First-principles data

We ran RPBE//rev-vdW-DF2 on COOH(ads) on Rh(111) precovered with cyclopentadienyl (Cp) groups at 1.9 per nm² (1.57 nm² of surface per periodic cell) (remark: the same calculation in rev-vdW-DF2 missed its lab check on clean surfaces) and found that its formation energy referenced to gas-phase H2O, CH4 and H2 is 2.19 eV. We ran HSE06 (relaxed in HSE06) on interstitial oxygen in amorphous gallium zinc oxide (Ga:Zn = 1:5) (site hosting a peroxide (O–O) dimer at q = 0, O neighbours Zn at 2.02, 2.03, 2.10 Å and O neighbours Zn at 1.96, 2.16 Å, n-type limit with EF at the CBM, O chemical potential from ½O2) (remark: a learned potential made the glass; not checked against measurements, and a related check on crystals missed; one site in one model; includes a lasting rearrangement of the glass) and found that its formation energy in charge state -1 is -0.03 eV. We ran HSE06 on interstitial hydrogen in amorphous indium zinc oxide (In:Zn = 1:3) (O of the OH group coordinated to 2 In + 1 Zn, avg. of 6 sites, εF at CBM, vs. 1/2 H2) (remark: a learned potential made the glass; not checked against measurements) and found that its formation energy in charge state +1 is -0.75 eV. When SiH2I on Ru/Si-terminated CsCl-type RuSi(110) precovered with 14.4 Si atoms per square nanometre (0.97 nm² of surface per periodic cell) is calculated with r2SCAN+rVV10//rev-vdW-DF2 (remark: the same calculation in rev-vdW-DF2 missed its lab check on clean surfaces; the surface itself rearranges), the formation energy referenced to gas-phase SiH4, HI and H2 is -1.26 eV and the change in E_ads with respect to the pristine surface (positive = less strongly bound) is 1.16 eV. We ran r²SCAN on a single oxygen vacancy near the interface between (100)-oriented orthorhombic Hf0.5Zr0.5O2 and the amorphous Al2O3 beneath it (2.1 Å into the orthorhombic Hf0.5Zr0.5O2 from interface 1, at a site bonded to 2 Hf + 1 Zr, Fermi level at the VBM of orthorhombic Hf0.5Zr0.5O2, against O2 molecules) (remark: one site in one model; not checked against measurements) and found that its defect formation energy in charge state +2 is -0.57 eV, its defect formation energy in charge state +1 is 2.77 eV, its defect formation energy in charge state 0 is 6.48 eV, its defect formation energy in charge state -1 is 11.15 eV and its defect formation energy in charge state -2 is 15.51 eV. When Co/Si-terminated CoSi2(110) with adsorbed SiH is calculated with optB88-vdW//rev-vdW-DF2 (remark: the same calculation in rev-vdW-DF2 missed its lab check), the formation energy w.r.t. SiH4(g) + H2(g) is -0.62 eV. We ran r²SCAN on an As vacancy near the interface of Al2O3 on As-terminated GaAs(001) (3.6 Å into the GaAs from interface 1, the upper As-terminated (001) face of GaAs against Al2O3, at a site bonded to 4 Ga, Fermi level at the VBM of GaAs, against grey As) (remark: one site in one model; not converged with the cell's size; not checked against measurements) and found that its defect formation energy in charge state -1 is 3.39 eV. We ran r2SCAN+rVV10 on S_O near the amorphous HfO2/MoS2 monolayer heterointerface (0.9 Å into the amorphous HfO2 from interface 2, at a site bonded to 3 Hf, Fermi level at the VBM of monolayer MoS2, against orthorhombic S8 and O2 molecules) (remark: one site in one model; includes a wider rearrangement of the stack; not checked against measurements) and found that its defect formation energy in charge state +1 is 1.90 eV. When interstitial O near the interface of amorphous HfO2 on amorphous In3GaZn2O8 (5.9 Å into the amorphous HfO2 from interface 1, bonded to 2 Hf + 1 O at charge +2, bonded to 3 Hf at charge -2, Fermi level at the VBM of amorphous In3GaZn2O8, against O2 molecules) is calculated with HISS (remark: one site in one model; includes a wider rearrangement of the stack; the defect moves or rebonds away from this site; not converged with the cell's size; its depth differs with its charge; not checked against measurements), the defect formation energy in charge state -2 is 4.50 eV. We ran optB88-vdW//rev-vdW-DF2 on SiH3* on CH3-precovered Si-terminated t-MoSi2(112) (6.5 CH3 per nm²) (1.24 nm² of surface per periodic cell) (remark: the same calculation in rev-vdW-DF2 missed its lab check on clean surfaces; the surface itself rearranges; the layer has a lower arrangement that the search missed; may include a further rebuilding of the surface) and found that its formation energy w.r.t. SiH4(g) + H2(g) is -0.29 eV and its change in E_ads with respect to the pristine surface (positive = less strongly bound) is 0.51 eV. We ran RPBE//rev-vdW-DF2 on Al(CH3)2 adsorbed on Al-terminated RuAl(100) precovered with 2.5 Me-amd per nm² (1.61 nm² cell, Me-amd: N,N'-dimethylacetamidinate) (remark: the same calculation in rev-vdW-DF2 missed its lab check on clean surfaces) and found that its formation energy (reference species: Al(s), CH4(g), H2(g)) is 2.53 eV. We ran rev-vdW-DF2 on Ta(CH3O)5(NH2) adsorbed on the N termination of epsilon-TaN(10-11) (remark: this method missed its lab check; some starts fell apart, so it may be short-lived) and found that its formation energy relative to Ta(s), CH4(g), H2O(g), NH3(g) and H2(g) is -2.49 eV. When Ni(CH3N(CH3)CH2C(CH3)O)(dmap) adsorbed on Al/Ni-terminated NiAl(110) precovered with 4.9 Al(CH3) per nm² (1.64 nm² cell, dmap: 1-dimethylamino-2-propoxide) is calculated with optB88-vdW//rev-vdW-DF2 (remark: the same calculation in rev-vdW-DF2 missed its lab check on clean surfaces; close to its periodic image, so may depend on the cell's size), the formation energy relative to Ni(s), CH4(g), H2O(g), NH3(g) and H2(g) is 8.83 eV and the change in E_ads with respect to the pristine surface (positive = less strongly bound) is 1.77 eV. When C replacing Si near the SiO2/4H-SiC interfaces on both polar faces (model 3) (4.1 Å into the amorphous SiO2 from interface 1, the Si face, (0001), of 4H-SiC against SiO2, at a site bonded to 4 O, Fermi level at the VBM of 4H-SiC, against graphite and Si) is calculated with HSE06 (remark: one site in one model; includes a wider rearrangement of the stack; not checked against measurements), the defect formation energy in charge state 0 is 5.53 eV. When SiH2Cl adsorbed on the mixed nickel/silicon-terminated (111) face of NiSi already carrying 7.8 nickel adatoms per square nanometer (1.16 nm² of surface per periodic cell) is calculated with RPBE//rev-vdW-DF2 (remark: the same calculation in rev-vdW-DF2 missed its lab check on clean surfaces; an adsorbed state may be short-lived), the formation energy referenced to gas-phase SiH4, HCl and H2 is -1.67 eV and the change in E_ads with respect to the pristine surface (positive = less strongly bound) is -0.49 eV. When Al(CH3)2Cl2 on the (001) face of Al/Cu-terminated η2-CuAl in the b < c < a setting is calculated with optB88-vdW//rev-vdW-DF2 (remark: the same calculation in rev-vdW-DF2 missed its lab check; some starts fell apart, so it may be short-lived), the ΔE_form (ref. Al(s), CH4(g), HCl(g), H2(g)) is -3.49 eV. When CH3O on (211)-oriented iridium with a preadsorbed MeCp density of 1.6 × 10¹⁴ cm⁻² (1.82 nm² of surface per periodic cell) is calculated with rev-vdW-DF2 (remark: this method missed its lab check on clean surfaces), the formation energy referenced to gas-phase CH4, H2O and H2 is 0.39 eV. When H* on Si-terminated NiSi2(111) with Cl preadsorbed at a coverage of 7.8 nm⁻² (1.15 nm² of surface per periodic cell) is calculated with optB88-vdW//rev-vdW-DF2 (remark: the same calculation in rev-vdW-DF2 missed its lab check on clean surfaces), the formation energy w.r.t. H2 gas is 0.17 eV and the change in E_ads with respect to the pristine surface (positive = less strongly bound) is 0.47 eV. When Ni(tmeda)(C2H5)Cl adsorbed on Ni(111) (tmeda: tetramethylethylenediamine) is calculated with RPBE//rev-vdW-DF2 (remark: the same calculation in rev-vdW-DF2 missed its lab check; some starts fell apart, so it may be short-lived), the formation energy relative to Ni(s), CH4(g), NH3(g), HCl(g) and H2(g) is 9.55 eV. We ran rev-vdW-DF2 on COOH adsorbed on Mo(321) precovered with 3.0 (CH3)3CN per nm² (1.67 nm² cell) (remark: this method missed its lab check on clean surfaces; the layer rearranges into a lower form than its reference; the search may have missed a lower arrangement of the layer) and found that its formation energy referenced to gas-phase H2O, CH4 and H2 is 0.66 eV. We ran r2SCAN+rVV10//rev-vdW-DF2 on TaI2 on Al-terminated Al3Ta(110) with 17.2 preadsorbed Al atoms per nm² (1.4 nm² of surface per periodic cell) (remark: the same calculation in rev-vdW-DF2 missed its lab check on clean surfaces; the surface itself rearranges; an adsorbed state may be short-lived) and found that its formation energy (reference species: Ta(s), HI(g), H2(g)) is -2.15 eV and its change in E_ads with respect to the pristine surface (positive = less strongly bound) is 0.44 eV. When SiH3SiH2 adsorbed on Ru(0001) precovered with 3.1 Me-amd per nm² (1.59 nm² cell, Me-amd: N,N'-dimethylacetamidinate) is calculated with RPBE//rev-vdW-DF2 (remark: the same calculation in rev-vdW-DF2 missed its lab check on clean surfaces; an adsorbate has partly split), the formation energy w.r.t. SiH4(g) + H2(g) is -1.00 eV. When a silicon vacancy (V_Si) in the vicinity of the Si(001)-HfSiO4 interface (d = 4.6 Å into Si, interface 1, upper Si (001)/HfSiO4, 4 Si neighbours bonded to the site, EF = VBM(Si), referenced to Si) is calculated with r²SCAN (remark: one site in one model; a nearby site is lower; a lower state of another sort isn't counted; not converged with the cell's size; not checked against measurements), the defect formation energy in charge state +1 is 3.22 eV and the defect formation energy in charge state -1 is 3.68 eV. We ran rev-vdW-DF2 on CH3C(C)NC adsorbed on Al/Co-terminated CoAl(110) precovered with 2.2 I per nm² (0.91 nm² cell) (remark: this method missed its lab check on clean surfaces) and found that its formation energy referenced to gas-phase CH4, NH3 and H2 is 4.50 eV. We ran HSE06 on interstitial Cl in amorphous Ga-Zn oxide (Ga:Zn = 1:1) (mean over sites, Fermi level at the conduction band minimum, against ½Cl2) (remark: a learned potential made the glass; not checked against measurements) and found that its formation energy in charge state -1 is -1.35 eV. We ran HSE06 on O interstitial defect in the vicinity of the orthorhombic Hf0.5Zr0.5O2(100)/a-SiO2 interface (1.2 Å into the amorphous SiO2 from interface 1, bonded to 1 O + 1 Si at charge +2, bonded to 1 Hf + 1 Si at charge -2, Fermi level at the VBM of orthorhombic Hf0.5Zr0.5O2, against O2 molecules) (remark: one site in one model; not checked against measurements) and found that its defect formation energy in charge state 0 is 0.95 eV and its defect formation energy in charge state -1 is 3.69 eV. We ran r2SCAN+rVV10//rev-vdW-DF2 on CHCHNH2 adsorbed on the Al-terminated Ni2Al3(10-11) surface (remark: the same calculation in rev-vdW-DF2 missed its lab check) and found that its formation energy referenced to gas-phase CH4, NH3 and H2 is 1.23 eV. We ran HISS on a missing Si atom near the Al2O3/4H-SiC(0001) interface (4.0 Å into the 4H-SiC from interface 2, the C face, (000-1), of 4H-SiC against Al2O3, at a site bonded to 4 C, Fermi level at the VBM of 4H-SiC, against Si) (remark: one site in one model; involves a charge that breaks a bond of the interface's own; a broken-symmetry spin state; not checked against measurements) and found that its defect formation energy in charge state -1 is 9.23 eV. We ran r²SCAN on carbon interstitial near the heterointerface of an amorphous Al2O3 film on amorphous InGaZn4O7 (1.3 Å into the amorphous Al2O3 from interface 2, bonded to 2 O + 1 Zn at charge +2, bonded to 1 Al + 1 In + 2 O at charge 0, Fermi level at the VBM of amorphous InGaZn4O7, against graphite) (remark: one site in one model; not converged with the cell's size; its depth differs with its charge; not checked against measurements) and found that its defect formation energy in charge state +2 is 0.24 eV. We ran HSE06 on an O vacancy in the near-interface region of crystalline monoclinic ZrO2(001) on amorphous SiO2 (6.2 Å into the amorphous SiO2 from interface 2, at a site bonded to 2 Si, Fermi level at the VBM of monoclinic ZrO2, against O2 molecules) (remark: one site in one model; includes a wider rearrangement of the stack; not checked against measurements) and found that its defect formation energy in charge state +1 is 3.33 eV. When interstitial H in amorphous SnO2 (mean over sites, Fermi level at the conduction band minimum, against ½H2) is calculated with DD-PBE0 (remark: a learned potential made the glass; not checked against measurements), the formation energy in charge state +1 is -1.16 eV and the DFE in charge state -1 (hydride only in charge state -1) is 1.25 eV. When a neutral missing Ir atom (v_Ir) in iridium monosilicide (Pnma, No. 62) (chemical-potential range limited by precipitation of the pure elements or by vacancies forming spontaneously, without other compounds as competing phases) is calculated with optB86b-vdW on r2SCAN geometries (remark: not checked against measurements), the E_f (Ir-rich) is 1.65 eV and the E_f (Si-rich) is 0.36 eV.